{"compound": "C19H14O2S3", "space_group": "P-1, No. 2", "method": "r2SCAN+rVV10", "formation enthalpy [eV per atom]": -0.05}
{"compound": "Mn6TaO12", "space_group": "R-3, No. 148", "method": "r2SCAN+U", "3d-projected local density of states at the Fermi level per eV per manganese atom": 0.22, "5d-projected local density of states at the Fermi level per eV per tantalum atom": 0.019, "2p-projected local density of states at the Fermi level per eV per oxygen atom": 0.18}
{"compound": "Ni2Pt3Cu", "space_group": "P4/mmm, No. 123", "method": "r²SCAN", "elastic modulus c11 [GPa]": 365, "elastic modulus c12 [GPa]": 140, "elastic modulus c13 [GPa]": 187, "elastic modulus c33 [GPa]": 271, "elastic modulus c44 [GPa]": 118, "elastic modulus c66 [GPa]": 72.6}
{"compound": "Y2CoNiAl4", "space_group": "Amm2, No. 38", "method": "r²SCAN", "principal component of the electric field gradient at the cobalt site [×10²¹ V/m²]": -1.57, "Co-site field-gradient asymmetry parameter": 0.56, "magnitude of the Co quadrupole coupling constant [MHz]": 16.0, "highest nuclear quadrupole resonance frequency of cobalt [MHz]": 3.31, "principal component of the electric field gradient at the nickel site [×10²¹ V/m²]": 2.16, "Ni-site field-gradient asymmetry parameter": 0.37}
{"compound": "Ba3Ti20O40", "space_group": "C2/m, No. 12", "method": "r2SCAN+U", "electron effective mass along b [m0]": 8.9, "effective mass of electrons at an angle of 20° to the crystallographic a axis [m0]": 10, "electron effective mass at 20° from the normal to the ab plane [m0]": 26}
{"compound": "Ti6AuAs2", "space_group": "P-62m", "method": "r²SCAN", "N(EF) [per eV per atom]": 0.64}
{"compound": "Ti2PdPtCu2In2", "space_group": "P-4m2, No. 115", "method": "r²SCAN", "shortest Cu–In distance [Å]": 2.71, "shortest Pd–In distance [Å]": 2.71, "shortest Ti–Cu distance [Å]": 2.72, "shortest Ti–Pt distance [Å]": 2.72}
{"compound": "ZnCrAsO6", "space_group": "P4_2nm, No. 102", "method": "r2SCAN+U", "formation enthalpy [eV per atom]": -1.52}
{"compound": "KTlCu2F6", "space_group": "Fm-3m", "method": "r²SCAN", "μ0M [T]": 0.18, "spin polarization ratio at the Fermi level [%]": -100}
{"compound": "ScRh3Zn2", "space_group": "P-3m1, No. 164", "method": "r²SCAN", "V/N [Å3/atom]": 14.2}
{"compound": "NaGa2I3", "space_group": "I4/mmm", "method": "HSE", "calculated direct band gap [eV]": 2.21, "calculated E_gap with SO coupling [eV]": 2.14, "calculated min. direct gap (incl. SOC) [eV]": 2.16}
{"compound": "C13H13NO3S", "space_group": "P21", "method": "r2SCAN+rVV10", "electron occupation of the 2p subshell per carbon atom": 2.9, "occupied C 2p band center relative to the valence band maximum [eV]": -4.59, "electron occupation of the 1s subshell per hydrogen atom": 0.7, "occupied H 1s band center relative to the valence band maximum [eV]": -5.52, "electron occupation of the 2p subshell per oxygen atom": 4.6, "occupied O 2p band center relative to the valence band maximum [eV]": -3.82}
{"compound": "TlCaO2Br", "space_group": "P2_1/m, No. 11", "method": "r2SCAN shifted to the HSE06 gap", "long-wavelength refractive index": 1.92, "high-frequency dielectric constant": 3.69, "n(589 nm)": 1.99, "static electronic birefringence": 0.173, "birefringence at a wavelength of 589 nm": 0.193, "Abbe value": 16}
{"compound": "Ca2ZrPt4Ga3", "space_group": "P-4m2, No. 115", "method": "r²SCAN", "N(EF) [per eV per atom]": 0.51}
{"compound": "Mg8PtIn2", "space_group": "Immm, No. 71", "method": "r²SCAN", "electron occupation of the 5d subshell per platinum atom": 9.5, "barycentre of the filled part of the Pt 5d band referenced to the Fermi energy [eV]": -3.56, "electron occupation of the 5s subshell per indium atom": 1.7, "barycentre of the filled part of the In 5s band referenced to the Fermi energy [eV]": -5.88, "electron occupation of the 5p subshell per indium atom": 3.9, "barycentre of the filled part of the In 5p band referenced to the Fermi energy [eV]": -2.46}
{"compound": "Sr2ScGaS5", "space_group": "Cmc2_1, No. 36", "method": "r²SCAN", "shortest Ga–S distance [Å]": 2.22, "shortest Sc–S distance [Å]": 2.47, "shortest Sr–S distance [Å]": 2.97}
{"compound": "C13H12O5", "space_group": "P2_1, No. 4", "method": "r2SCAN+rVV10", "average atomic basin volume of carbon from Bader analysis [Å^3]": 9.3, "average atomic basin volume of hydrogen from Bader analysis [Å^3]": 5.8, "average atomic basin volume of oxygen from Bader analysis [Å^3]": 15.8}
{"compound": "Ta2Ni3Se8", "space_group": "Pbam, No. 55", "method": "r2SCAN shifted to the HSE06 gap", "calculated absorption onset relative to the band gap [eV]": 0.34, "direct absorption edge (α = 10 μm⁻¹) [eV]": 1.42, "absorption coefficient at 589 nm from direct transitions [per μm]": 38, "ideal solar cell efficiency for a 0.5 μm thick absorber with direct absorption only [%]": 21.0}
{"compound": "HfMnPt2", "space_group": "P4/mmm", "method": "r²SCAN", "maximum spin moment within an atomic sphere [μ_B]": 3.84}
{"compound": "Pa2O4F", "space_group": "R-3m, No. 166", "method": "r²SCAN", "V/N [Å3/atom]": 14.1}
{"compound": "Sr4Bi2O9", "space_group": "P2_1/c, No. 14", "method": "r2SCAN + spin-orbit coupling", "r2SCAN band gap with spin-orbit coupling [eV]": 1.52}
{"compound": "SrAu2ZnAl", "space_group": "I-4m2", "method": "r²SCAN", "Im ε_inter at ħω = 0.5 eV": 56, "Im ε_inter at ħω = 0.75 eV": 31, "Im ε_inter at ħω = 1 eV": 22, "Im ε_inter at ħω = 1.25 eV": 29, "Im ε_inter at ħω = 1.5 eV": 26, "Im ε_inter at ħω = 2 eV": 18}
{"compound": "C8H5BrN2S", "space_group": "P-1, No. 2", "method": "r2SCAN+rVV10", "electron occupation of the 2p subshell per carbon atom": 2.7, "occupied C 2p band center relative to the valence band maximum [eV]": -5.11, "electron occupation of the 1s subshell per hydrogen atom": 0.7, "occupied H 1s band center relative to the valence band maximum [eV]": -6.09, "electron occupation of the 2p subshell per nitrogen atom": 3.5, "occupied N 2p band center relative to the valence band maximum [eV]": -3.61}
{"compound": "Ca3Ni2PdPt6", "space_group": "R-3m, No. 166", "method": "r²SCAN", "principal component of the electric field gradient at the nickel site [×10²¹ V/m²]": 2.28, "Ni-site field-gradient asymmetry parameter": 0.00, "magnitude of the Ni quadrupole coupling constant [MHz]": 8.94, "highest nuclear quadrupole resonance frequency of nickel [MHz]": 4.47, "principal component of the electric field gradient at the palladium site [×10²¹ V/m²]": -11.4, "Pd-site field-gradient asymmetry parameter": 0.00}
{"compound": "Rb2SrCl4", "space_group": "Pbam, No. 55", "method": "r2SCAN+rVV10", "magnitude of the Sr quadrupole coupling constant [MHz]": 32.9, "highest nuclear quadrupole resonance frequency of strontium [MHz]": 5.28}
{"compound": "Tl2ErInI6", "space_group": "R3, No. 146", "method": "r2SCAN+rVV10 shifted to the HSE06 gap", "long-wavelength refractive index": 2.22, "high-frequency dielectric constant": 4.91, "n(589 nm)": 2.36, "static electronic birefringence": 0.076, "birefringence at a wavelength of 589 nm": 0.094, "Abbe value": 11}
{"compound": "C14H15Cl2NS", "space_group": "P-1, No. 2", "method": "r2SCAN+rVV10", "elastic modulus c24 [GPa]": -3.7, "elastic modulus c25 [GPa]": 1.2, "elastic modulus c26 [GPa]": -2.0, "elastic modulus c34 [GPa]": -0.5, "elastic modulus c35 [GPa]": 2.3, "elastic modulus c36 [GPa]": -0.8}
{"compound": "K2TcBr4Cl2", "space_group": "C2/m, No. 12", "method": "HSE", "calculated Eg [eV]": 2.77}
{"compound": "Hf3TiC2Sb2", "space_group": "P3m1", "method": "r²SCAN", "real relative permittivity (n² − k²) at 633 nm": -5.0, "imaginary part of the relative permittivity at 633 nm": 16}
{"compound": "Cs2ThBr4Cl2", "space_group": "C2/m, No. 12", "method": "r2SCAN+rVV10", "magnitude of the Th quadrupole coupling constant [MHz]": 1026, "highest nuclear quadrupole resonance frequency of thorium [MHz]": 307, "principal component of the electric field gradient at the bromine site [×10²¹ V/m²]": 2.41, "Br-site field-gradient asymmetry parameter": 0.39, "magnitude of the Br quadrupole coupling constant [MHz]": 18.0, "highest nuclear quadrupole resonance frequency of bromine [MHz]": 9.22}
{"compound": "Mn2Au3Zn", "space_group": "Cmmm", "method": "r²SCAN", "electron occupation of the 3d subshell per manganese atom": 5.5, "barycentre of the filled part of the Mn 3d band referenced to the Fermi energy [eV]": -3.52, "electron occupation of the 5d subshell per gold atom": 9.7, "barycentre of the filled part of the Au 5d band referenced to the Fermi energy [eV]": -5.14, "electron occupation of the 3d subshell per zinc atom": 10, "barycentre of the filled part of the Zn 3d band referenced to the Fermi energy [eV]": -7.81}
{"compound": "YSc2GaC", "space_group": "P4/mmm, No. 123", "method": "r²SCAN", "N(EF) [per eV per atom]": 0.099}